Calculated properties

DFT-LDA gives a neutral missing Al atom (VAl) in AlInS2 (space group Pnma, #62) (pure-element reservoirs, 32-atom supercell) (remark: doubtful) a defect formation energy of 1.94 eV.
DFT (PBEsol) gives a neutral Se vacancy (site 2 of 4) in Pb6SnSe4Te3 (space group Cm) (42-atom cell, from the pure elements) a defect formation energy of 2.21 eV.
r2SCAN+SOC gives a neutral Ga vacancy (site 1 of 3) in Y2Ir3PdGa4 (space group P-4m2) (30-atom cell, from the pure elements) a defect formation energy of 1.58 eV.
r2SCAN meta-GGA gives a neutral O interstitial in Sr4TaTi3O12 (space group Im-3m) (40-atom cell, from the pure elements) a defect formation energy of -0.22 eV.
r2SCAN meta-GGA predicts that a neutral missing Ga atom (VGa) (site 2 of 2) in Ga2NiRh4Mn (space group P4/mmm, #123) (pure-element reservoirs, 32-atom supercell) has a defect formation energy of 4.10 eV.
PET-OMat-S (machine-learned potential) gives a neutral Ta-on-Pt antisite (TaPt) (site 1 of 4) in NiPt9Ta2 (space group P4/mmm, #123) (pure-element reservoirs, 24-atom supercell) a defect formation energy of -1.68 eV.
DFT-LDA gives a neutral missing Mg atom (VMg) (next to 10 Mg and 2 Mn) in GaMnMg14 (space group P-6m2, #187) (pure-element reservoirs, 48-atom supercell) (remark: doubtful: it includes the strain energy of another functional's geometry) a defect formation energy of 1.12 eV.
PET-OMAD-S (machine-learned potential) predicts that a neutral missing Pt atom (VPt) (4-fold site) in NiPt3La2Si4 (space group P-4m2, #115) (pure-element reservoirs, 30-atom supercell) has a defect formation energy of 2.57 eV.
HSE06 hybrid DFT gives a neutral Cd-on-Hg antisite (CdHg) (site 3 of 3) in Hg6CdMgSe8 (space group Amm2, #38) (pure-element reservoirs, 32-atom supercell) (remark: doubtful: it includes the strain energy of another functional's geometry) a defect formation energy of -0.93 eV.
r2SCAN meta-GGA gives a neutral missing Ga atom (VGa) (site 2 of 2) in Ga2In5As7 (space group P1, #1) (pure-element reservoirs, 28-atom supercell) a defect formation energy of 3.68 eV.
r2SCAN+SOC gives neutral He at an interstitial site (He_i) in CuIr2Sc3 (space group Cmmm, #65) (pure-element reservoirs, 24-atom supercell) (remark: doubtful: it includes the strain energy of another functional's geometry) a defect formation energy of 2.48 eV.
HSE06 hybrid DFT predicts that a neutral Cu interstitial in Ga6Al2N5P3 (space group Cm) (32-atom cell, from the pure elements) (remark: doubtful: it includes the strain energy of another functional's geometry) has a defect formation energy of 2.89 eV.